Computed values

When AlBN2 in R3m (-0.5% uniaxial strain along [0001]) is calculated with GGA-PBEsol, the cell parameter a is 2.849 angstrom, the c is 13.94 angstrom, the volumetric mass density is 3.344 g/cm3, the mean nearest-neighbour distance is 1.640 angstrom, the minimum first-shell distance around Al is 1.803 angstrom and the distance from Al to its farthest first-shell neighbor is 1.873 angstrom.

When InAgO in #123 is calculated with SevenNet-0 (machine-learned potential) (remark: doubtful: it relaxed to a cell whose proportions differ from the given one's by over 8%; without LO-TO splitting), the highest optical phonon frequency at Γ is 242 cm^-1.

When InGaSb2 in P3m1 (-2% biaxial strain in the (0001) plane) is calculated with GGA-PBEsol, the average volume per atom is 30.6 Å3/atom.

When ordered LiTa0.5Nb0.5O3 in #25 is calculated with SevenNet-l3i5 (machine-learned potential), the lowest q = 0 optical phonon frequency ν_opt (minus sign if imaginary) is 78.05 cm^-1.